When Mg2Si (Fm-3m) is measured, the refractive index is 4 (at 550 nm, approximate value). With r2SCAN with independent particles and G0W0's gap, at long wavelengths, we obtain for Mg2Si [Fm-3m] an independent-particle birefringence Δn in the long-wavelength limit of 0.000 and a static refractive index in the independent-particle approximation of 3.56. With DFT-r2SCAN, we obtain for monoclinic TlAlS<sub>2</sub> [C2/c, no. 15] a high-frequency dielectric constant of 5.70. With r2SCAN+rVV10, we obtain for monoclinic K<sub>3</sub>Be<sub>2</sub>F<sub>7</sub> [C2, no. 5] a min ω<sub>opt</sub>(Γ) of 34 cm^-1 and an ω<sub>max</sub>(Γ) with LO–TO splitting of 966 cm^-1. With DFT-HSE06, we obtain for hexagonal HgW<sub>2</sub>AsS<sub>3</sub> [P-6m2, no. 187] a cell volume per atom of 28.1 Å³ per atom.